Relaxed structures from a DFT study of the etch step (*NH)2(*O)Si(OH) + HF(g) + HF(g) → (*NH)2SiF(OH) + *OH + HF(g) (HF breaking the Si-O back bond, with a second HF as the proton's relay) on amorphous Si2N2O with 1.7 NH2, 3.4 OH and 3.4 NH per nm²

They can include metastable forms, forms that only their symmetry keeps from distorting, and reference structures, such as a clean host or a free molecule. Many lattices were held, and may come from another functional. Learned potentials proposed many of the starting structures, and made any amorphous part.

A slab (2 F, 26 H, 38 N, 18 O and 35 Si atoms), relaxed in r2SCAN+rVV10 with the first 43 atoms held:
119
Lattice="10.922 0 0 0.0679 10.7905 0 0 0 27.5" pbc="T T F"
H 0.708 9.594 6
H 10.115 7.177 6.79
N 0.896 10.101 6.853
H 7.609 5.787 6.981
H 4.85 7.588 7.139
H 3.106 3.447 7.18
H 0.412 4.178 7.151
H 6.426 8.573 7.28
H 3.903 5.499 7.486
H 7.761 3.693 7.649
O 9.733 1.228 7.785
H 4.053 0.94 7.923
N 7.094 8.241 7.956
Si 10.594 10.637 7.956
N 2.712 3.195 8.079
Si 4.576 6.609 8.206
Si 7.427 6.565 8.23
Si 10.137 7.73 8.165
N 9.49 9.339 8.226
N 7.232 0.273 8.261
Si 1.631 9.395 8.302
H 3.095 9.39 8.338
N 7.762 3.069 8.437
Si 1.142 3.917 8.402
H 6.286 0.528 8.525
Si 8.35 1.501 8.583
N 0.922 7.84 8.628
Si 3.59 1.934 8.909
Si 7.85 9.495 8.861
N 6.018 6.035 9.082
N 8.939 6.819 9.06
N 0.775 10.541 9.269
N 3.588 7.161 9.469
O 0.424 2.97 9.571
N 1.164 5.246 9.554
Si 1.85 6.815 9.665
O 4.874 2.335 9.835
O 2.588 1.441 10.069
Si 8.107 3.356 10.133
N 8.503 1.684 10.305
N 9.365 4.446 10.44
Si 9.002 6.091 10.548
Si 0.161 4.258 10.594
Si 1.458 0.439 10.608
N 7.654 9.657 10.615
Si 6.158 5.464 10.726
N 6.687 3.828 10.954
Si 3.833 7.181 11.187
Si 7.767 0.539 11.258
Si 5.566 2.566 11.29
O 10.33 6.614 11.295
N 2.103 7.258 11.347
O 2.446 10.032 11.271
N 7.517 6.308 11.388
O 4.796 5.895 11.501
N 0.432 1.043 11.883
N 6.269 1.111 11.972
O 4.399 8.379 12.136
Si 1.801 8.779 12.074
N 0.128 9.108 12.083
O 4.59 3.374 12.286
N 0.435 4.019 12.314
Si 7.963 9.213 12.326
N 8.801 10.73 12.537
Si 10.415 7.642 12.562
Si 10.469 10.619 12.684
Si 0.841 2.416 12.865
Si 7.986 6.405 13.03
N 8.81 7.907 12.988
N 2.458 2.227 13.324
N 6.64 9.339 13.426
Si 5.928 0.187 13.461
Si 3.68 3.376 13.596
Si 10.774 5.081 13.687
N 9.01 5.163 13.718
N 0.376 6.748 13.694
N 2.316 8.683 13.721
Si 3.991 8.984 13.652
N 4.314 10.691 13.749
O 3.17 4.819 14.1
O 10.909 2.156 14.26
N 6.865 6.415 14.325
O 10.731 10.484 14.31
Si 3.257 1.136 14.418
O 6.615 1.006 14.706
Si 6.475 8.126 14.723
O 6.828 3.707 14.825
Si 1.376 7.677 14.783
N 4.389 2.434 14.866
N 4.8 8.216 14.933
Si 7.812 4.995 14.972
N 0.6 4.583 15.142
Si 0.344 0.89 15.236
H 5.559 5.822 15.282
Si 6.038 2.378 15.372
N 2.028 0.688 15.52
H 0.334 3.685 15.519
Si 2.24 5.013 15.469
H 4.235 7.576 15.488
H 10.792 9.122 15.484
N 2.346 6.679 15.775
O 0.479 8.483 15.882
O 7.389 8.535 16.007
F 5.195 5.502 16.124
H 2.23 -0.001 16.238
H 3.372 3.406 16.454
N 8.423 5.176 16.534
H 7.799 7.803 16.484
H 9.403 5.411 16.638
H 9.566 0.887 16.675
O 10.523 0.986 16.666
O 2.75 4.105 16.711
H 2.324 6.94 16.758
N 6.325 2.271 17.048
H 8.106 4.572 17.279
H 4.557 6.367 17.443
H 6.243 1.362 17.483
H 5.948 2.982 17.66
F 4.202 6.912 18.114

A slab (2 F, 26 H, 38 N, 18 O and 35 Si atoms), relaxed in r2SCAN+rVV10 with the first 43 atoms held:
119
Lattice="10.922 0 0 0.0679 10.7905 0 0 0 27.5" pbc="T T F"
H 0.708 9.594 6
H 10.115 7.177 6.79
N 0.896 10.101 6.853
H 7.609 5.787 6.981
H 4.85 7.588 7.139
H 3.106 3.447 7.18
H 0.412 4.178 7.151
H 6.426 8.573 7.28
H 3.903 5.499 7.486
H 7.761 3.693 7.649
O 9.733 1.228 7.785
H 4.053 0.94 7.923
N 7.094 8.241 7.956
Si 10.594 10.637 7.956
N 2.712 3.195 8.079
Si 4.576 6.609 8.206
Si 7.427 6.565 8.23
Si 10.137 7.73 8.165
N 9.49 9.339 8.226
N 7.232 0.273 8.261
Si 1.631 9.395 8.302
H 3.095 9.39 8.338
N 7.762 3.069 8.437
Si 1.142 3.917 8.402
H 6.286 0.528 8.525
Si 8.35 1.501 8.583
N 0.922 7.84 8.628
Si 3.59 1.934 8.909
Si 7.85 9.495 8.861
N 6.018 6.035 9.082
N 8.939 6.819 9.06
N 0.775 10.541 9.269
N 3.588 7.161 9.469
O 0.424 2.97 9.571
N 1.164 5.246 9.554
Si 1.85 6.815 9.665
O 4.874 2.335 9.835
O 2.588 1.441 10.069
Si 8.107 3.356 10.133
N 8.503 1.684 10.305
N 9.365 4.446 10.44
Si 9.002 6.091 10.548
Si 0.161 4.258 10.594
Si 1.457 0.44 10.613
N 7.657 9.65 10.613
Si 6.16 5.462 10.725
N 6.688 3.826 10.95
Si 7.773 0.527 11.248
Si 3.831 7.193 11.186
Si 5.59 2.54 11.274
O 10.328 6.619 11.293
N 2.102 7.26 11.347
O 2.439 10.032 11.287
N 7.516 6.31 11.376
O 4.797 5.902 11.506
N 0.438 1.047 11.895
N 6.271 1.085 11.947
Si 1.793 8.773 12.084
N 0.125 9.106 12.096
O 4.383 8.384 12.156
O 4.627 3.293 12.295
N 0.397 4.031 12.337
Si 7.948 9.22 12.336
N 8.798 10.732 12.536
Si 10.402 7.639 12.566
Si 10.463 10.62 12.689
Si 0.819 2.435 12.874
Si 7.97 6.418 13.021
N 8.801 7.915 12.979
N 2.433 2.298 13.354
N 6.622 9.361 13.439
Si 5.909 0.206 13.454
Si 3.693 3.407 13.577
Si 10.719 5.081 13.731
N 0.344 6.729 13.704
N 2.298 8.659 13.736
Si 3.962 9.006 13.672
N 8.946 5.165 13.752
H 4.039 5.582 13.814
N 4.289 10.722 13.771
O 3.312 4.947 13.869
O 10.885 2.161 14.264
N 6.816 6.46 14.262
O 10.704 10.493 14.317
Si 3.225 1.18 14.44
O 6.579 1.084 14.667
Si 6.435 8.115 14.715
Si 1.346 7.642 14.787
N 4.326 2.493 14.914
O 6.699 3.798 14.954
Si 7.688 5.09 14.993
N 4.757 8.22 14.95
Si 0.315 0.896 15.244
N 0.415 4.568 15.247
Si 5.976 2.403 15.414
H 4.248 7.483 15.43
H 10.766 9.129 15.426
N 1.996 0.696 15.52
H 0.093 3.644 15.511
O 0.43 8.482 15.849
N 2.245 6.642 15.853
O 7.339 8.511 16.014
H 2.208 0.008 16.237
H 3.219 3.521 16.201
Si 1.605 5.131 16.331
H 7.735 7.76 16.476
N 8.26 5.363 16.567
H 9.537 0.869 16.685
O 10.489 1.007 16.67
H 9.243 5.583 16.68
H 2.463 7.179 16.697
O 2.66 4.015 16.827
N 6.267 2.176 17.074
H 7.953 4.754 17.313
H 6.252 1.226 17.419
H 5.83 2.791 17.746
F 0.838 5.421 17.742
H 1.577 6.715 18.637
F 2.205 7.396 18.774

A slab (2 F, 26 H, 38 N, 18 O and 35 Si atoms), relaxed in r2SCAN+rVV10 with the first 43 atoms held:
119
Lattice="10.922 0 0 0.0679 10.7905 0 0 0 27.5" pbc="T T F"
H 0.708 9.594 6
H 10.115 7.177 6.79
N 0.896 10.101 6.853
H 7.609 5.787 6.981
H 4.85 7.588 7.139
H 3.106 3.447 7.18
H 0.412 4.178 7.151
H 6.426 8.573 7.28
H 3.903 5.499 7.486
H 7.761 3.693 7.649
O 9.733 1.228 7.785
H 4.053 0.94 7.923
N 7.094 8.241 7.956
Si 10.594 10.637 7.956
N 2.712 3.195 8.079
Si 4.576 6.609 8.206
Si 7.427 6.565 8.23
Si 10.137 7.73 8.165
N 9.49 9.339 8.226
N 7.232 0.273 8.261
Si 1.631 9.395 8.302
H 3.095 9.39 8.338
N 7.762 3.069 8.437
Si 1.142 3.917 8.402
H 6.286 0.528 8.525
Si 8.35 1.501 8.583
N 0.922 7.84 8.628
Si 3.59 1.934 8.909
Si 7.85 9.495 8.861
N 6.018 6.035 9.082
N 8.939 6.819 9.06
N 0.775 10.541 9.269
N 3.588 7.161 9.469
O 0.424 2.97 9.571
N 1.164 5.246 9.554
Si 1.85 6.815 9.665
O 4.874 2.335 9.835
O 2.588 1.441 10.069
Si 8.107 3.356 10.133
N 8.503 1.684 10.305
N 9.365 4.446 10.44
Si 9.002 6.091 10.548
Si 0.161 4.258 10.594
Si 1.46 0.438 10.605
N 7.653 9.657 10.609
Si 6.165 5.467 10.732
N 6.687 3.829 10.954
Si 3.834 7.173 11.188
Si 7.764 0.536 11.251
Si 5.571 2.562 11.286
O 10.341 6.598 11.29
N 2.103 7.252 11.348
O 2.457 10.036 11.267
N 7.523 6.311 11.4
O 4.795 5.886 11.5
N 0.429 1.038 11.876
N 6.263 1.103 11.958
O 4.386 8.372 12.14
Si 1.812 8.78 12.062
N 0.141 9.104 12.052
O 4.595 3.351 12.296
N 0.419 4.013 12.323
Si 7.958 9.216 12.321
Si 10.429 7.642 12.542
N 8.801 10.732 12.529
Si 10.466 10.605 12.664
Si 0.824 2.406 12.863
Si 8.006 6.435 13.045
N 8.835 7.925 12.965
N 2.442 2.22 13.325
Si 5.92 0.182 13.447
N 6.631 9.341 13.41
Si 3.67 3.364 13.589
Si 10.742 5.073 13.698
N 8.984 5.154 13.747
N 0.36 6.742 13.704
N 2.308 8.68 13.717
Si 3.989 8.969 13.665
N 4.306 10.682 13.756
O 3.161 4.822 14.067
O 10.899 2.133 14.265
N 6.91 6.483 14.341
O 10.737 10.445 14.285
Si 3.237 1.12 14.416
O 6.591 1.033 14.678
Si 6.465 8.148 14.743
O 6.714 3.744 14.769
Si 1.367 7.684 14.773
N 4.34 2.43 14.896
Si 7.691 5.03 14.946
N 4.781 8.199 14.947
Si 0.323 0.846 15.223
N 0.602 4.558 15.151
Si 6.007 2.391 15.359
Si 2.234 5.031 15.418
H 4.276 7.441 15.4
N 2.009 0.68 15.526
H 0.368 3.626 15.464
H 10.716 9.028 15.57
N 2.345 6.68 15.773
O 0.502 8.468 15.914
O 7.372 8.705 15.961
H 2.282 10.765 16.228
H 3.275 3.319 16.34
H 9.539 0.745 16.647
O 10.485 0.924 16.647
N 8.307 5.028 16.568
H 9.319 5.136 16.606
O 2.896 4.168 16.661
H 2.194 6.912 16.751
H 7.449 8.152 16.767
N 6.371 2.298 17.019
H 4.331 4.814 17.034
H 8.049 4.183 17.076
F 5.25 5.071 17.135
H 7.821 6.206 17.449
H 6.358 1.389 17.46
H 6 3.01 17.635
F 7.576 7.012 17.981

A slab (2 F, 26 H, 38 N, 18 O and 35 Si atoms), relaxed in r2SCAN+rVV10 with the first 43 atoms held:
119
Lattice="10.922 0 0 0.0679 10.7905 0 0 0 27.5" pbc="T T F"
H 0.708 9.594 6
H 10.115 7.177 6.79
N 0.896 10.101 6.853
H 7.609 5.787 6.981
H 4.85 7.588 7.139
H 3.106 3.447 7.18
H 0.412 4.178 7.151
H 6.426 8.573 7.28
H 3.903 5.499 7.486
H 7.761 3.693 7.649
O 9.733 1.228 7.785
H 4.053 0.94 7.923
N 7.094 8.241 7.956
Si 10.594 10.637 7.956
N 2.712 3.195 8.079
Si 4.576 6.609 8.206
Si 7.427 6.565 8.23
Si 10.137 7.73 8.165
N 9.49 9.339 8.226
N 7.232 0.273 8.261
Si 1.631 9.395 8.302
H 3.095 9.39 8.338
N 7.762 3.069 8.437
Si 1.142 3.917 8.402
H 6.286 0.528 8.525
Si 8.35 1.501 8.583
N 0.922 7.84 8.628
Si 3.59 1.934 8.909
Si 7.85 9.495 8.861
N 6.018 6.035 9.082
N 8.939 6.819 9.06
N 0.775 10.541 9.269
N 3.588 7.161 9.469
O 0.424 2.97 9.571
N 1.164 5.246 9.554
Si 1.85 6.815 9.665
O 4.874 2.335 9.835
O 2.588 1.441 10.069
Si 8.107 3.356 10.133
N 8.503 1.684 10.305
N 9.365 4.446 10.44
Si 9.002 6.091 10.548
Si 0.161 4.258 10.594
Si 1.458 0.439 10.607
N 7.654 9.653 10.612
Si 6.161 5.464 10.727
N 6.687 3.827 10.953
Si 7.767 0.532 11.249
Si 3.834 7.177 11.19
Si 5.574 2.559 11.285
O 10.336 6.602 11.296
N 2.102 7.253 11.349
O 2.449 10.032 11.269
N 7.522 6.306 11.383
O 4.792 5.886 11.496
N 0.433 1.04 11.885
N 6.262 1.097 11.947
O 4.388 8.374 12.147
Si 1.802 8.778 12.066
N 0.131 9.104 12.068
O 4.612 3.347 12.311
N 0.411 4.019 12.326
Si 7.954 9.215 12.33
N 8.799 10.731 12.533
Si 10.414 7.641 12.554
Si 10.465 10.611 12.676
Si 0.827 2.415 12.869
Si 7.982 6.413 13.028
N 8.815 7.911 12.972
N 2.446 2.235 13.337
Si 5.917 0.196 13.446
N 6.63 9.352 13.429
Si 3.682 3.37 13.599
Si 10.727 5.074 13.709
N 0.355 6.742 13.709
N 2.304 8.683 13.718
Si 3.981 8.989 13.664
N 8.966 5.158 13.772
N 4.302 10.702 13.754
O 3.173 4.829 14.074
O 10.895 2.144 14.265
N 6.831 6.456 14.262
O 10.73 10.461 14.302
Si 3.236 1.136 14.432
O 6.589 1.07 14.655
Si 6.444 8.109 14.714
Si 1.366 7.684 14.776
N 4.344 2.45 14.922
O 6.719 3.797 14.991
Si 7.698 5.102 15.013
N 4.772 8.239 14.96
Si 0.32 0.869 15.233
N 0.603 4.565 15.151
Si 6.014 2.385 15.427
Si 2.231 5.032 15.412
H 4.25 7.497 15.423
N 2.005 0.684 15.53
H 0.345 3.659 15.516
H 10.763 9.082 15.545
N 2.347 6.68 15.777
O 0.498 8.474 15.911
O 7.361 8.486 16.01
H 2.278 10.782 16.244
H 3.425 3.378 16.281
H 7.807 7.721 16.407
O 2.868 4.119 16.641
N 8.313 5.447 16.552
H 9.534 0.902 16.671
O 10.495 0.96 16.661
H 9.314 5.528 16.669
H 2.216 6.918 16.756
N 6.306 2.148 17.069
H 7.847 5.128 17.392
H 6.184 1.242 17.494
H 6.313 2.901 17.745
H 3.478 4.806 17.757
F 3.898 5.347 18.478
F 6.275 4.691 18.61
H 5.364 4.99 18.609

A slab (2 F, 26 H, 38 N, 18 O and 35 Si atoms), relaxed in r2SCAN+rVV10 with the first 43 atoms held:
119
Lattice="10.922 0 0 0.0679 10.7905 0 0 0 27.5" pbc="T T F"
H 0.708 9.594 6
H 10.115 7.177 6.79
N 0.896 10.101 6.853
H 7.609 5.787 6.981
H 4.85 7.588 7.139
H 3.106 3.447 7.18
H 0.412 4.178 7.151
H 6.426 8.573 7.28
H 3.903 5.499 7.486
H 7.761 3.693 7.649
O 9.733 1.228 7.785
H 4.053 0.94 7.923
N 7.094 8.241 7.956
Si 10.594 10.637 7.956
N 2.712 3.195 8.079
Si 4.576 6.609 8.206
Si 7.427 6.565 8.23
Si 10.137 7.73 8.165
N 9.49 9.339 8.226
N 7.232 0.273 8.261
Si 1.631 9.395 8.302
H 3.095 9.39 8.338
N 7.762 3.069 8.437
Si 1.142 3.917 8.402
H 6.286 0.528 8.525
Si 8.35 1.501 8.583
N 0.922 7.84 8.628
Si 3.59 1.934 8.909
Si 7.85 9.495 8.861
N 6.018 6.035 9.082
N 8.939 6.819 9.06
N 0.775 10.541 9.269
N 3.588 7.161 9.469
O 0.424 2.97 9.571
N 1.164 5.246 9.554
Si 1.85 6.815 9.665
O 4.874 2.335 9.835
O 2.588 1.441 10.069
Si 8.107 3.356 10.133
N 8.503 1.684 10.305
N 9.365 4.446 10.44
Si 9.002 6.091 10.548
Si 0.161 4.258 10.594
Si 1.46 0.437 10.609
N 7.657 9.653 10.607
Si 6.162 5.464 10.729
N 6.687 3.828 10.956
Si 3.829 7.17 11.191
Si 7.763 0.535 11.251
Si 5.564 2.565 11.292
O 10.331 6.613 11.293
N 2.098 7.254 11.347
O 2.451 10.029 11.27
N 7.525 6.312 11.387
O 4.793 5.883 11.496
N 0.437 1.038 11.89
N 6.257 1.097 11.95
Si 1.808 8.778 12.073
N 0.136 9.108 12.092
O 4.381 8.36 12.156
O 4.602 3.356 12.315
N 0.416 4.019 12.322
Si 7.959 9.206 12.311
N 8.797 10.725 12.53
Si 10.428 7.637 12.56
Si 10.464 10.617 12.684
Si 0.84 2.42 12.867
Si 8.003 6.421 13.026
N 8.828 7.919 12.988
N 2.454 2.226 13.338
Si 5.91 0.168 13.433
N 6.623 9.323 13.391
Si 3.691 3.361 13.627
Si 10.743 5.063 13.721
N 0.362 6.726 13.702
N 2.3 8.669 13.726
Si 3.974 8.964 13.678
N 8.97 5.156 13.78
N 4.3 10.673 13.753
O 3.194 4.806 14.138
O 10.892 2.157 14.253
N 6.84 6.454 14.255
O 10.697 10.49 14.325
Si 3.244 1.119 14.427
O 6.618 0.989 14.663
Si 6.431 8.106 14.695
O 6.754 3.702 14.849
Si 1.368 7.657 14.784
N 4.377 2.398 14.897
Si 7.638 5.052 14.936
N 4.772 8.212 14.972
Si 0.326 0.904 15.238
N 0.61 4.561 15.155
Si 6.03 2.327 15.386
H 4.272 7.455 15.437
H 10.886 9.192 15.411
N 2.004 0.671 15.52
Si 2.246 5.002 15.49
H 0.331 3.684 15.568
N 2.336 6.672 15.79
H 8.201 8.899 15.791
O 0.463 8.489 15.861
O 7.341 8.52 15.995
H 2.27 10.777 16.244
H 3.368 3.414 16.57
N 7.961 5.303 16.626
O 10.506 1.021 16.669
H 9.544 1.063 16.678
O 2.767 4.148 16.761
H 8.65 6.018 16.842
H 2.265 6.929 16.769
N 6.404 2.161 17.032
H 6.633 5.816 17.084
H 8.166 4.461 17.16
F 5.669 6.087 17.294
H 6.371 1.222 17.406
H 6.026 2.816 17.714
H 5.253 4.951 18.278
F 5.22 4.156 18.803

A slab (2 F, 26 H, 38 N, 18 O and 35 Si atoms), relaxed in r2SCAN+rVV10 with the first 43 atoms held:
119
Lattice="10.922 0 0 0.0679 10.7905 0 0 0 27.5" pbc="T T F"
H 0.708 9.594 6
H 10.115 7.177 6.79
N 0.896 10.101 6.853
H 7.609 5.787 6.981
H 4.85 7.588 7.139
H 3.106 3.447 7.18
H 0.412 4.178 7.151
H 6.426 8.573 7.28
H 3.903 5.499 7.486
H 7.761 3.693 7.649
O 9.733 1.228 7.785
H 4.053 0.94 7.923
N 7.094 8.241 7.956
Si 10.594 10.637 7.956
N 2.712 3.195 8.079
Si 4.576 6.609 8.206
Si 7.427 6.565 8.23
Si 10.137 7.73 8.165
N 9.49 9.339 8.226
N 7.232 0.273 8.261
Si 1.631 9.395 8.302
H 3.095 9.39 8.338
N 7.762 3.069 8.437
Si 1.142 3.917 8.402
H 6.286 0.528 8.525
Si 8.35 1.501 8.583
N 0.922 7.84 8.628
Si 3.59 1.934 8.909
Si 7.85 9.495 8.861
N 6.018 6.035 9.082
N 8.939 6.819 9.06
N 0.775 10.541 9.269
N 3.588 7.161 9.469
O 0.424 2.97 9.571
N 1.164 5.246 9.554
Si 1.85 6.815 9.665
O 4.874 2.335 9.835
O 2.588 1.441 10.069
Si 8.107 3.356 10.133
N 8.503 1.684 10.305
N 9.365 4.446 10.44
Si 9.002 6.091 10.548
Si 0.161 4.258 10.594
Si 1.457 0.44 10.607
N 7.659 9.652 10.611
Si 6.164 5.468 10.731
N 6.687 3.829 10.954
Si 3.832 7.178 11.19
Si 7.766 0.534 11.253
Si 5.57 2.563 11.287
O 10.335 6.614 11.288
N 2.101 7.258 11.347
O 2.448 10.035 11.273
N 7.526 6.31 11.394
O 4.797 5.892 11.5
N 0.428 1.04 11.882
N 6.261 1.098 11.951
O 4.384 8.374 12.149
Si 1.803 8.781 12.069
N 0.133 9.108 12.091
O 4.6 3.355 12.299
N 0.42 4.022 12.318
Si 7.962 9.207 12.321
N 8.797 10.727 12.537
Si 10.426 7.635 12.557
Si 10.464 10.618 12.686
Si 0.828 2.42 12.858
Si 8.005 6.407 13.041
N 8.829 7.914 12.99
N 2.444 2.226 13.319
Si 5.916 0.188 13.446
N 6.632 9.337 13.414
Si 3.675 3.369 13.595
Si 10.741 5.06 13.714
N 0.37 6.725 13.697
N 2.3 8.678 13.722
Si 3.971 8.982 13.666
N 8.979 5.146 13.768
N 4.302 10.688 13.756
O 3.17 4.823 14.085
O 10.88 2.167 14.243
N 6.878 6.466 14.297
O 10.714 10.495 14.323
Si 3.234 1.131 14.418
O 6.596 1.045 14.663
Si 6.418 8.098 14.684
Si 1.369 7.664 14.775
N 4.343 2.43 14.896
O 6.688 3.778 14.893
Si 7.709 5.046 15.008
N 4.763 8.219 14.958
Si 0.317 0.923 15.236
N 0.62 4.561 15.151
Si 6.005 2.378 15.401
Si 2.249 5.017 15.447
H 4.25 7.475 15.428
H 10.889 9.197 15.416
N 1.998 0.698 15.52
H 0.292 3.729 15.619
N 2.345 6.675 15.786
O 0.459 8.482 15.858
O 7.219 8.539 16.075
H 8.18 8.47 16.053
H 2.203 0.038 16.265
H 3.351 3.331 16.297
N 8.368 5.115 16.552
O 10.506 1.045 16.668
H 9.557 1.207 16.691
O 2.873 4.111 16.667
H 9.222 5.628 16.715
H 2.259 6.934 16.764
N 6.308 2.172 17.05
H 6.509 7.529 17.196
H 6.239 1.241 17.435
H 7.777 5.083 17.372
F 5.992 6.846 17.606
H 5.983 2.864 17.717
H 3.979 4.358 17.888
F 4.712 4.279 18.485

A slab (1 F, 25 H, 38 N, 18 O and 35 Si atoms), relaxed in r2SCAN+rVV10 with the first 43 atoms held:
117
Lattice="10.922 0 0 0.0679 10.7905 0 0 0 27.5" pbc="T T F"
H 0.708 9.594 6
H 10.115 7.177 6.79
N 0.896 10.101 6.853
H 7.609 5.787 6.981
H 4.85 7.588 7.139
H 3.106 3.447 7.18
H 0.412 4.178 7.151
H 6.426 8.573 7.28
H 3.903 5.499 7.486
H 7.761 3.693 7.649
O 9.733 1.228 7.785
H 4.053 0.94 7.923
N 7.094 8.241 7.956
Si 10.594 10.637 7.956
N 2.712 3.195 8.079
Si 4.576 6.609 8.206
Si 7.427 6.565 8.23
Si 10.137 7.73 8.165
N 9.49 9.339 8.226
N 7.232 0.273 8.261
Si 1.631 9.395 8.302
H 3.095 9.39 8.338
N 7.762 3.069 8.437
Si 1.142 3.917 8.402
H 6.286 0.528 8.525
Si 8.35 1.501 8.583
N 0.922 7.84 8.628
Si 3.59 1.934 8.909
Si 7.85 9.495 8.861
N 6.018 6.035 9.082
N 8.939 6.819 9.06
N 0.775 10.541 9.269
N 3.588 7.161 9.469
O 0.424 2.97 9.571
N 1.164 5.246 9.554
Si 1.85 6.815 9.665
O 4.874 2.335 9.835
O 2.588 1.441 10.069
Si 8.107 3.356 10.133
N 8.503 1.684 10.305
N 9.365 4.446 10.44
Si 9.002 6.091 10.548
Si 0.161 4.258 10.594
Si 1.462 0.435 10.613
N 7.66 9.658 10.616
Si 6.161 5.458 10.719
N 6.689 3.824 10.952
Si 3.834 7.17 11.195
Si 7.777 0.535 11.253
Si 5.582 2.547 11.279
O 10.33 6.614 11.293
N 2.101 7.246 11.349
O 2.444 10.025 11.288
N 7.513 6.315 11.37
O 4.799 5.884 11.482
N 0.449 1.037 11.901
N 6.274 1.092 11.948
Si 1.8 8.761 12.076
N 0.133 9.098 12.092
O 4.386 8.375 12.156
O 4.612 3.273 12.305
N 0.378 4.023 12.342
Si 7.954 9.233 12.334
N 8.811 10.739 12.538
Si 10.397 7.639 12.56
Si 10.475 10.61 12.694
Si 0.819 2.429 12.878
Si 7.953 6.432 13.014
N 8.798 7.922 12.97
N 2.429 2.317 13.363
N 6.634 9.392 13.442
Si 5.908 0.229 13.455
Si 3.685 3.456 13.592
Si 10.671 5.068 13.716
N 8.911 5.167 13.738
N 0.316 6.717 13.71
N 2.309 8.631 13.733
Si 3.97 9.005 13.667
O 3.43 5.021 13.759
N 4.29 10.725 13.786
O 10.872 2.125 14.258
N 6.826 6.504 14.276
O 10.728 10.445 14.324
Si 3.224 1.202 14.439
H 3.067 5.485 14.554
O 6.559 1.118 14.672
Si 6.448 8.155 14.711
Si 1.363 7.6 14.76
N 4.301 2.526 14.937
O 6.682 3.827 14.971
Si 7.666 5.121 14.998
N 4.757 8.218 14.962
H 4.38 7.292 15.139
Si 0.318 0.869 15.24
N 0.314 4.527 15.245
Si 5.954 2.435 15.423
N 2.001 0.695 15.52
H 10.876 3.609 15.48
H 10.864 9.084 15.523
N 2.248 6.445 15.713
O 0.539 8.422 15.905
O 7.344 8.579 16.01
H 2.289 10.774 16.21
H 3.024 3.457 16.325
Si 1.425 5.082 16.397
H 2.826 6.901 16.417
H 7.68 7.831 16.522
N 8.221 5.386 16.582
H 9.536 0.824 16.671
O 10.489 0.964 16.667
H 9.181 5.685 16.713
O 2.473 3.975 16.939
N 6.256 2.198 17.083
H 7.975 4.71 17.292
H 6.26 1.245 17.418
F 0.657 5.522 17.721
H 5.81 2.797 17.764

A slab (1 F, 25 H, 38 N, 18 O and 35 Si atoms), relaxed in r2SCAN+rVV10 with the first 43 atoms held:
117
Lattice="10.922 0 0 0.0679 10.7905 0 0 0 27.5" pbc="T T F"
H 0.708 9.594 6
H 10.115 7.177 6.79
N 0.896 10.101 6.853
H 7.609 5.787 6.981
H 4.85 7.588 7.139
H 3.106 3.447 7.18
H 0.412 4.178 7.151
H 6.426 8.573 7.28
H 3.903 5.499 7.486
H 7.761 3.693 7.649
O 9.733 1.228 7.785
H 4.053 0.94 7.923
N 7.094 8.241 7.956
Si 10.594 10.637 7.956
N 2.712 3.195 8.079
Si 4.576 6.609 8.206
Si 7.427 6.565 8.23
Si 10.137 7.73 8.165
N 9.49 9.339 8.226
N 7.232 0.273 8.261
Si 1.631 9.395 8.302
H 3.095 9.39 8.338
N 7.762 3.069 8.437
Si 1.142 3.917 8.402
H 6.286 0.528 8.525
Si 8.35 1.501 8.583
N 0.922 7.84 8.628
Si 3.59 1.934 8.909
Si 7.85 9.495 8.861
N 6.018 6.035 9.082
N 8.939 6.819 9.06
N 0.775 10.541 9.269
N 3.588 7.161 9.469
O 0.424 2.97 9.571
N 1.164 5.246 9.554
Si 1.85 6.815 9.665
O 4.874 2.335 9.835
O 2.588 1.441 10.069
Si 8.107 3.356 10.133
N 8.503 1.684 10.305
N 9.365 4.446 10.44
Si 9.002 6.091 10.548
Si 0.161 4.258 10.594
Si 1.462 0.437 10.61
N 7.646 9.659 10.606
Si 6.159 5.458 10.718
N 6.689 3.826 10.953
Si 7.764 0.541 11.249
Si 3.83 7.163 11.195
Si 5.569 2.559 11.285
O 10.316 6.595 11.339
O 2.443 10.019 11.279
N 7.51 6.32 11.365
N 2.096 7.235 11.352
O 4.798 5.883 11.485
N 0.451 1.04 11.892
N 6.265 1.103 11.953
Si 1.788 8.758 12.061
N 0.121 9.089 12.057
O 4.381 8.367 12.153
O 4.591 3.305 12.291
N 0.376 4.017 12.348
Si 7.948 9.23 12.311
N 8.801 10.735 12.522
Si 10.388 7.649 12.59
Si 10.47 10.608 12.673
Si 0.83 2.416 12.892
Si 7.95 6.434 13.007
N 8.784 7.93 12.983
Si 5.907 0.218 13.448
N 2.439 2.315 13.383
N 6.619 9.374 13.406
Si 3.703 3.446 13.618
Si 10.665 5.065 13.712
N 8.903 5.175 13.74
N 2.304 8.641 13.719
Si 3.967 9.003 13.658
O 3.461 5.011 13.844
N 0.285 6.748 13.782
N 4.297 10.709 13.784
O 10.896 2.078 14.274
N 6.811 6.5 14.264
O 10.716 10.408 14.277
Si 3.237 1.191 14.448
H 2.999 5.391 14.634
O 6.604 1.05 14.682
Si 6.421 8.152 14.676
Si 1.384 7.652 14.779
N 4.366 2.476 14.897
O 6.778 3.756 14.934
Si 7.647 5.124 14.982
N 4.738 8.188 14.958
H 4.38 7.242 15.064
Si 0.326 0.777 15.228
N 0.331 4.469 15.202
Si 6 2.39 15.4
H 0.17 3.481 15.355
N 2.014 0.629 15.504
N 2.192 6.431 15.75
H 8.14 8.96 15.833
O 0.72 8.619 15.933
O 7.278 8.567 16.018
H 2.299 10.631 16.107
Si 1.033 5.348 16.453
H 2.792 6.862 16.451
H 9.529 0.953 16.625
N 8.138 5.459 16.603
O 10.49 0.917 16.654
H 0.342 8.091 16.654
H 7.807 6.362 16.937
N 6.317 2.183 17.069
H 9.922 5.924 17.082
H 7.926 4.737 17.283
O 10.846 6.196 17.3
H 6.263 1.233 17.414
F 1.821 4.394 17.445
H 5.842 2.794 17.721
